Simulation summary

[r2SCAN meta-GGA] ReP3 (space group Pnma), (201) surface: specific surface energy = 1.58 J/m^2
[r2SCAN+rVV10] tristrontium aluminate (space group P2_1/c), (100) surface: depth of the valence band maximum below the vacuum level in semilocal DFT = 3.55 eV, EA (semi-local DFT) = -0.94 eV
[r2SCAN+rVV10] rock-salt GaTe (space group Fm-3m), (100) surface: specific surface energy = 0.39 J/m^2
[r2SCAN+U] MgV3O9 (space group C2/c): mass density = 2.58 g/cc, energy above the lowest-energy combination of other phases = 125 meV per atom
[r2SCAN+rVV10] PbGe2I6 (space group R-3): shear modulus μ = 9 GPa, elastic modulus (E) = 23 GPa
[r2SCAN meta-GGA] α-elemental gallium: shear modulus μ = 42 GPa, elastic modulus (E) = 104 GPa [measured: shear modulus = 37.5 GPa (pseudotetragonal, 273 K), Young's modulus = 92.6 GPa (pseudotetragonal, 273 K)]
[r2SCAN meta-GGA] Cs2LiCl3 (space group Cmcm): average volume per atom = 31.7 A^3/atom
[GGA-PBEsol] HfTiAl (space group P63/mmc): surface energy for the energetically favored orientation and termination = 1.94 J/m^2, work function Φ for the most stable facet and termination = 4.39 eV
[r2SCAN meta-GGA] Sc6RuTe2 (space group Amm2), spin polarization neglected: mass density = 5.21 g/cc, atomization energy per atom = 4.68 eV/atom, D(E_F) = 0.946 per eV per atom
[r2SCAN meta-GGA] Zr3RuO (space group Cmcm): bulk modulus = 167 GPa
[r2SCAN meta-GGA] Ta4GeB (space group P4/mcc): shear modulus μ = 148 GPa, elastic modulus (E) = 365 GPa
[GGA-PBEsol] ZrTi3N4 (space group Cmmm), (010) surface: specific surface energy = 1.51 J/m^2
[the study of a defect in DD-RSH-CAM (with r2SCAN+rVV10's lattice and size correction)] Cd4Te6O13Cl6 (space group P-1), N interstitial (N_i): donor ionisation energy E_C − E_D calculated with DD-RSH-CAM = 3.58 eV, acceptor charge transition level (CTL) of the defect above E_V in DD-RSH-CAM = 2.96 eV, distance of the deepest charge transition level from the closer band edge, calculated with DD-RSH-CAM = 2.87 eV
[r2SCAN meta-GGA] nickel tantalate (space group P4_2/mnm): mass density = 8.45 g/cc, energy above the lowest-energy combination of other phases = -32 meV per atom, atomization energy per atom = 6.87 eV/atom
[r2SCAN meta-GGA] CsCl-type DyCd (remark: 4f moments left out): magnetic moment = 0.00 μB/atom
[r2SCAN meta-GGA] VCr2C (space group Cmcm), (041) surface, spin polarization neglected: specific surface energy = 3.18 J/m^2